crystal & case & method & remark & result \\
\hline
the reaction SiH3Cl* → SiH2Cl* + H* on Si-terminated NbSi2(10-12) precovered with 13.7 Si per nm² & 1.53 nm² cell & rev-vdW-DF2 & this method missed its lab check on clean surfaces' barriers; the surface itself rearranges; the layer has a lower arrangement that the search missed & reverse activation barrier from the separately adsorbed products 1.34 eV \\
reaction Si3H8* → SiH3SiH2* + SiH3* on Si-terminated IrSi(011) (axes b < a < c) precovered with 2.5 CH2CHCH2 per nm² & 1.57 nm² cell & rev-vdW-DF2 & this method missed its lab check on clean surfaces' barriers; the layer rearranges into a higher form than its reference, and a lower one may exist; the path may rise further; only an estimate, as no saddle converged; further bonds break past the saddle & reverse activation barrier from the separately adsorbed products 3.71 eV; energy of the transition state relative to the gas-phase reactant 0.33 eV \\
bond cleavage in CH3CH2OH* yielding CH2CH2OH* and H* on the (111) facet of Rh after preadsorption of 1.9 C5H4Et per nm² & 1.57 nm² cell & RPBE//rev-vdW-DF2 & - & reverse activation barrier from the separately adsorbed products 0.49 eV \\
decomposition of Si3H8* to SiH3SiH2* + SiH3* on Si-covered Ru/Si-terminated RuSi(110) (CsCl structure type) at 14.4 Si/nm² & 0.97 nm² cell & RPBE//rev-vdW-DF2 & the surface itself rearranges & reverse activation barrier from the separately adsorbed products 1.97 eV \\
elementary step H2* → 2H* on Mo(110) in the presence of 12.5 CO* per nm² & 1.12 nm² cell & RPBE//rev-vdW-DF2 & getting through the layer probably has a higher barrier & reverse activation barrier from the separately adsorbed products 1.45 eV \\
surface step SiH4* + F* → SiH3* + HF* on an Ru(0001) slab carrying 11.8 preadsorbed F atoms per nm² & 1.02 nm² cell & optB88-vdW//rev-vdW-DF2 & the same calculation in rev-vdW-DF2 missed its lab check on clean surfaces' barriers; an adsorbed state may be short-lived; the barrier may be too high, as the path starts above the reactants' lowest state; only an estimate, as no saddle converged & reverse activation barrier from the separately adsorbed products 2.66 eV \\
reaction Si3H8* → SiH3SiH2* + SiH3* on Co/Si-terminated CoSi(100) precovered with 1.9 (EtCp) per nm² & 1.56 nm² cell & RPBE//rev-vdW-DF2 & - & reverse activation barrier from the separately adsorbed products 1.26 eV; energy of the transition state relative to the gas-phase reactant -0.77 eV \\
the reaction SiH2I2* → SiHI2* + H* on Si-terminated NiSi2(111) precovered with 15.6 Ni per nm² & 1.15 nm² cell & RPBE//rev-vdW-DF2 & - & reverse activation barrier from the separately adsorbed products 0.15 eV; energy of the transition state relative to the gas-phase reactant -1.21 eV \\
SiH2I2* → SiH2I* + I* on the Si-terminated tetragonal MoSi2(112) surface with 2.4 (CH3)3CN/nm² preadsorbed & 1.65 nm² cell & RPBE//rev-vdW-DF2 & - & reverse activation barrier from the separately adsorbed products 1.27 eV \\
the reaction Si3H8* → SiH3SiHSiH3* + H* on Si-terminated Mo3Si(110) precovered with 7.4 Br per nm² & 1.35 nm² cell & r2SCAN+rVV10//rev-vdW-DF2 & the same calculation in rev-vdW-DF2 missed its lab check on clean surfaces' barriers; the layer rearranges into a higher form than its reference, and a lower one may exist; the saddle has no imaginary mode on a rigid slab & reverse activation barrier from the separately adsorbed products 0.44 eV \\